{"formula": "a-HfO₂ (6.7 OH/nm²)", "case": "tetrakis(dimethylamido)hafnium adsorbed on a full inhibitor layer of 1-octanethiol (bound by OctSH + OH* → C8H17S* + H2O; 4.2 per nm²), less one molecule per cell,, 1.19 nm² supercell", "xc": "r2SCAN+rVV10", "remark": "not checked against measurements; one patch of a glass that a learned potential made", "energy change on adsorption of the intact molecule (negative if bound) [eV]": -0.73}
{"formula": "clean ruthenium (0001) surface", "case": "reaction Cu(dmap)2 → C10H23CuN2O2* + H* (by C-H scission; Cu(dmap)2 = bis(1-dimethylamino-2-propoxo)copper), 1.57 nm² supercell", "xc": "rev-vdW-DF2//r2SCAN+rVV10", "remark": "r2SCAN+rVV10 missed its lab check on barriers; other bonds change too", "transition-state energy relative to the separated reactants [eV]": -3.34}
{"formula": "(0001)-oriented hexagonal La₂O₃ with a hydroxyl-terminated surface carrying 10.0 OH sites per nm²", "case": "reaction Ru(tmm)(CO)3 → Ru(tmm)(CO)2* + CO (Ru(tmm)(CO)3 = tricarbonyl(trimethylenemethane)ruthenium) at a full inhibitor layer of aniline (bound by aniline + OH* → C6H6N* + H2O; 3.3 per nm²), less one molecule per cell,, 1.20 nm² periodic slab, gas held at 10 Pa", "xc": "transition-state theory on ωB97M-V//r2SCAN+rVV10", "remark": "not checked against measurements; the slab has a lower form; the surface has many forms, and lower ones may exist; with estimated vibrations", "log10 of net reaction events per site per second at 150 °C, disregarding competing reactions": -11.7, "log10 of net reaction events per site per second at 250 °C, disregarding competing reactions": -9.7, "log10 of net reaction events per site per second at 350 °C, disregarding competing reactions": -8.3}
{"formula": "amorphous SiO₂ with Si-bound CH₃ groups at an areal density of 4.1 nm⁻²", "case": "bis(ethylbenzene)molybdenum adsorbed, 1.45 nm² supercell", "xc": "transition-state theory on optB88-vdW//r2SCAN+rVV10", "remark": "not checked against measurements; one patch of a glass that a learned potential made; the slab may have a lower form", "Arrhenius E_des for intact molecular desorption at 250 °C [eV]": 0.84, "log10 of the molecular desorption rate constant in s⁻¹ at 150 °C": 7.9, "log10 of the molecular desorption rate constant in s⁻¹ at 250 °C": 9.8, "log10 of the molecular desorption rate constant in s⁻¹ at 350 °C": 11.1, "log10 of the molecular desorption rate constant in s⁻¹ at 450 °C": 12.0}